First-principles data

* orthorhombic MgTa2O6 (Pbcn, No. 60), magnesium self-interstitial: r2SCAN with HSE06 band edges (remark: further charges may be stable) (2+/+) double donor level above the valence band 4.90 eV, (2+/+) double donor level below the conduction band 0.86 eV, (+/0) donor level above the valence band 4.98 eV, (+/0) donor level below the conduction band 0.78 eV
* monoclinic Cu3GaAl2Se6 (C2, No. 5), copper-site magnesium, site 4c at 0.17 0.75 0.83: r2SCAN with HSE06 band edges (+/0) donor level above the valence band 1.89 eV, (+/0) donor level below the conduction band 0.02 eV
* monoclinic ScWN3 (P2_1/m, No. 11), nitrogen self-interstitial: DD-RSH-CAM (remark: further charges may be stable) (3+/+) transition level above the valence band 1.23 eV, (3+/+) transition level below the conduction band 1.67 eV, (+/0) donor level above the valence band 1.73 eV, (+/0) donor level below the conduction band 1.17 eV, (0/-) acceptor level above the valence band 2.66 eV, (0/-) acceptor level below the conduction band 0.24 eV
* tetragonal LaCuOSe (P4/nmm, No. 129), selenium-site vacancy: r2SCAN with HSE06 band edges (remark: further charges may be stable) (2+/0) transition level above the valence band 0.45 eV, (2+/0) transition level below the conduction band 2.26 eV, (0/2-) transition level above the valence band 2.18 eV, (0/2-) transition level below the conduction band 0.53 eV